Simulation summary

According to SOGGA, a (11-20) slab of Ag1 Au2 Ga2 Sc1 (space group P-3m1) (film thickness 4.4 Å) (remark: doubtful: it includes the strain energy of another functional's geometry) has a surface energy of 1.22 J/m².

According to PBEsol, Ni-site Co (site 1 of 2) in Ag1 Bi1 In4 Ni6 (space group Imm2) (substitution level 1/18) has a density of states within about 0.4 eV of the Fermi level of 0.593 states/eV per atom.

According to r2SCAN, Ge-site Al (site 1 of 3) in Ge4 Ni3 Pd1 Sr2 (space group C222) (substitution level 1/12) has a density of states within about 0.4 eV of the Fermi level of 0.577 states/eV per atom.

According to MACE-MPA-0 (machine-learned potential), a (100) slab of Co2 Ga2 Y1 (space group P4/nmm) (film thickness 4.0 Å) has a surface energy of 1.12 J/m².

According to WC, Cl-site Se (site 4 of 4) in Cl7 K1 Mo2 O2 (space group C2/c) (substitution level 1/14) (remark: doubtful: it includes the strain energy of another functional's geometry) has a substitution energy of 1.66 eV.

At the HSE06 level, a (11-20) slab of Ag1 Cu3 Ti2 (space group P3m1) (film thickness 6.7 Å) shows a density of states within about 0.2 eV of the Fermi level of 0.481 states/eV per atom.

At the PBEsol level, Sn-site Ca in Sn1 Ti3 (space group Pm-3m) (substitution level 1/8) shows a substitution energy of 3.49 eV.

At the SCAN level, Al-site Ga in Al2 C1 Ta3 (space group P4<sub>1</sub>32) (substitution level 1/8) shows a computed gap between filled and empty levels of 0.000 eV.

At the PBEsol level, In-site Zn (4-fold site) in Ba2 Ga1 In3 Mg4 (space group C222) (substitution level 1/9) shows a density of states within about 0.4 eV of the Fermi level of 0.596 states/eV per atom.

At the r2SCAN+rVV10+SOC level, Al1 Ga1 Pt2 Zr2 (space group P-6m2) shows a density of states within about 0.4 eV of the Fermi level of 0.626 states/eV per atom.

At the r2SCAN+D3(BJ) level, neutral interstitial C in Hf5 N6 Zr1 (space group Cm) (36-atom supercell) shows a density of states within about 0.4 eV of the Fermi level of 0.229 states/eV per atom.

According to PET-OMAD-S (machine-learned potential), a (001) slab of C1 N4 Ti5 (space group I4/mmm) (film thickness 10.6 Å) has a surface energy of 1.38 J/m².

According to r2SCAN, a neutral vacant Se site (site 1 of 4) in a sheet of Ga1 In7 Se8 (32-atom supercell) has a height between the outermost atoms of 5.457 Å, a mean outward shift of the defect site's first shell of neighbours of -0.151 Å and a largest shift of a host atom of 0.419 Å.

According to rMS-RPBEl, a neutral vacant Ba site in Ba1 Pt1 Sr1 (space group P3m1) (27-atom supercell, referenced to the pure elements) (remark: doubtful: it includes the strain energy of another functional's geometry) has a defect formation energy of 2.43 eV.

At the r2SCAN level, Sc-site Ta (8-fold site) in Ag1 Ga2 Sc4 Zn1 (space group R-3m) (substitution level 1/16) shows a density of states within about 0.4 eV of the Fermi level of 0.642 states/eV per atom.

According to PBEsol, the (100) surface of Si2GeSn (space group Ama2) (12.1 Å film, hydrogen-capped) has a computed smallest direct gap of 0.606 eV.

At the r2SCAN+SOC level, Ca substituting for Sr in BaSrAl4 (space group F-43m) (1 in 4) shows a density of states within about 0.4 eV of the Fermi level of 0.477 states/eV per atom.

According to r2SCAN+rVV10, Mg1 Ni1 Si1 (space group P4/nmm) has an energy of formation of -0.38 eV per atom.

According to GAM, Rh2 Ti2 Y1 (space group I4/mmm) has a density of states within about 0.4 eV of the Fermi level of 0.966 states/eV per atom.

According to r2SCANh, Ge2Si (space group P1) has a computed widest gap near the Fermi level of 0.880 eV and a computed gap between filled and empty levels of 0.880 eV.

At the PET-OMat-S (machine-learned potential) level, Ti3Pd2PtGe2Si (space group Amm2) shows a shear modulus (Hill average) of 64.05 GPa, a Young's modulus (Hill average) of 169.2 GPa, a highest zone-centre vibration of the computed cell of 351.2 cm⁻¹, an energy of mixing from Ti3Pd3Ge2Si and Ti3Pt3Ge2Si in the P-62m structure of -4.332 meV/atom, a Poisson's ratio (Hill average) of 0.321 and a longitudinal speed of sound in a polycrystal of 5.312 km/s.

According to r2SCAN+rVV10, a neutral Mn interstitial in Na2MnSiO4 (space group Pc) (32-atom cell) has a computed widest gap near the Fermi level of 0.391 eV and a computed gap between filled and empty levels of 0.000 eV.

According to PET-OMat-S (machine-learned potential), a (11-20) slab of Ag1 Pd1 S4 V2 (space group P-3m1) (film thickness 4.7 Å) has a surface energy of 0.84 J/m².

According to r2SCAN, C1 O2 (space group C2) has an energy of formation of -0.93 eV per atom.